At the r²SCAN level, cubic ordered ZnSe0.875S0.125 (space group #216) shows an average Zn vibrational frequency ω_av of 147 cm^-1, an average Se vibrational frequency ω_av of 163 cm^-1 and an average S vibrational frequency ω_av of 257 cm^-1.